Computed values

With r2SCAN+rVV10, we obtain for the etch step (*Ge)2GeF2 + HF(g) → (*Ge)GeF3 + *GeH (HF breaking the Ge-Ge back bond; once the site has reacted with 1 F2) on 2×1-reconstructed Si0.5Ge0.5(100) surface, one F per dimer atom (1.22 nm² cell) (remark: one random arrangement of the alloy) a change in zero-point energy from the adsorbed state to the transition state of -0.11 eV, a zero-point energy correction to the transition-state energy, relative to the separated reactants of -0.04 eV, a zero-point energy contribution to the adsorption energy prior to reaction of 0.08 eV and a zero-point energy correction to the reaction energy, from separated reactants to product of 0.01 eV.
Calculations on the reaction SbH3(g) → SbH2* + H* (dissociative adsorption) at neighbouring atoms of two dimers in one row (bare Si and bare Si) on clean Si(001)-2x1 (2.36 nm² cell) with r2SCAN+rVV10 yield a ΔE_ZPE of the intrinsic activation barrier (adsorbed state → TS) of -0.06 eV, a zero-point energy correction to the transition-state energy relative to the separated reactants of -0.02 eV and a ZPE contribution to the adsorption energy of the precursor state before reaction of 0.03 eV.
Calculations on the reaction O-MoCl4* + H2O → O-MoCl3(OH)* + HCl (co-reactant's ligand exchange; following O-H* + MoCl5 → O-MoCl4* + HCl; the grafted Mo is bonded to one O of the surface) on α-cristobalite SiO2(101) with 4.9 single silanols per nm² (1.63 nm² cell) with r2SCAN+rVV10 yield a ΔE_ZPE of the intrinsic activation barrier (adsorbed state → TS) of -0.13 eV, a zero-point energy correction to the transition-state energy relative to the separated reactants of -0.01 eV, a ZPE contribution to the adsorption energy of the precursor state before reaction of 0.13 eV and a zero-point vibrational energy (ZPVE) correction to the reaction energy between separated reactants and separated products of -0.04 eV.